Simulation summary

Rb4AgPu3S8 (R-3m) by r2SCAN+rVV10 => magnetic moment 0.81 μB/atom
La3NiSiS7 (P1) by r2SCAN => magnetic moment 0.00 μB/atom